r2SCAN predicts that Ba4Hf2TaO10 (space group I4/mmm) has a V/N of 15.2 Å³/atom.
r2SCAN predicts that Pb3SiO5 (space group P21) has a ΔEf of -1.87 eV/atom.
r2SCAN gives RuSiAsP (space group Pnma) a V/N of 16.4 Å³/atom.
PBEsol gives Re5B6 (space group P63/mmc) a ΔEf of -0.37 eV/atom.
r2SCAN gives a neutral vacancy on the O sublattice in NaSr7Ge8O24 (space group Pm-3m) (O-rich chemical potentials) a defect formation enthalpy ΔHf of 0.29 eV.
HSEsol gives Pb26CrSe27 (space group I4/mmm) a ΔEf of -0.60 eV/atom.
r2SCAN predicts that ordered LiSr0.5Ca1.5Mg2AlN4 (space group C2/m) has a calculated bandgap energy of 2.29 eV.
r2SCAN gives Ba2PdO2N (space group Immm) a V/N of 17.7 Å³/atom.